DFT results

Calculations on a (11$\bar{2}$0)-oriented film of titanium rhodium germanide TiRhGe (slab thickness of about 9 Å, surface indexed in the ordered cell) with r2SCAN yield an electron work function of 4.46 eV.

With r2SCAN+rVV10, we obtain for a nanosheet of monoclinic WVS4 in Cm (2 ML) an electron work function of 6.04 eV.

With r2SCAN+D3(BJ)-ATM, we obtain for the (11$\bar{2}$0) face of zirconium titanium niobium nitride ZrTiNb$_2$N$_4$ in P3m1, no. 156 (d$_{slab}$ = 6.0 Å) an electron work function of 3.74 eV.

Calculations on the (100) face of Y-Pt-Sn compound Y$_2$Pt$_2$Sn in P4/mbm, no. 127 (d$_{slab}$ = 7.6 Å) with HISS+SOC yield an electron work function of 3.39 eV.